rhombohedral PuBa₄S₆ in R3̄c, rhombohedral | r²SCAN+rVV10 | band center ε_3p − E_VBM of occupied S states: -1.54 eV
hexagonal PtScP in P6̄m2, hexagonal | DFT-r2SCAN | absorption cross section per unit volume of a small sphere in water from 400 to 700 nm: 14 μm²/μm³ | absorption cross section per unit volume of a small sphere in water from 700 to 1350 nm: 7.8 μm²/μm³
Mg2Hf2Zr in I4/mmm | DFT-r2SCAN | Im ε_inter at ħω = 3 eV: 13 | Im ε_inter at ħω = 5 eV: 5.1
Cu2Mg7O9 in P-1 | DFT-r2SCAN | mean Bader effective charge Q_B of Cu: 1.13 e | mean Bader effective charge Q_B of Mg: 1.75 e | mean Bader effective charge Q_B of O: -1.61 e
orthorhombic PaMnNaS₄ in Imma, orthorhombic | DFT-r2SCAN | formation energy per atom: -1.5 eV/atom
rhombohedral PbTl₂Po₂ in R3̄m, rhombohedral | r²SCAN + SOC | r2SCAN band gap with spin-orbit coupling: 0.00 eV
monoclinic CrPaAs₂O₈ in Cm, monoclinic | DFT-HSE06 | computed lowest direct bandgap: 2.15 eV
monoclinic Cu₃Pd₈ in C2/m, monoclinic | DFT-r2SCAN | elastic stiffness constant C46: -0.6 GPa
monoclinic LuO₂H₂Br in P2₁/m, monoclinic | r²SCAN+rVV10 | effective hole mass for density of states calculations: 3.8 m0 | VB effective density of states at room temperature: 1.9e+20 per cm³ | valence-band separation E_v1 − E_v2: 0.00 eV
tetragonal Cu₂La₂CaO₆ in I4/mmm, tetragonal | DFT-r2SCAN | G: 74.8 GPa | tensile modulus: 192 GPa | lateral contraction ratio ν: 0.28 | crystal density: 6.40 g/cm³ | bulk modulus (K): 147 GPa | universal anisotropy factor A_U: 0.41
cubic AlIrTiMg in F4̄3m, cubic | r²SCAN shifted to the HSE06 gap | static refractive index n(0): 4.20 | high-frequency relative permittivity: 17.6 | n at 589 nm: 6.45 | direct absorption onset at α = 1 μm⁻¹: 1.91 eV | computed absorption onset relative to the band gap: 0.29 eV | direct absorption onset at α = 10 μm⁻¹: 2.00 eV
HfNbIn2 in P4/mmm | DFT-r2SCAN | unscreened plasma frequency: 4.63 eV | r.m.s. Fermi speed: 6.17 ×10⁵ m/s | interconnect figure of merit ρλ: 15.1 ×10⁻¹⁶ Ω m² | ω_p,min: 4.17 eV | highest plasma frequency ω_p in any direction: 4.84 eV | ρλ along the most favorable axis: 14.5 ×10⁻¹⁶ Ω m²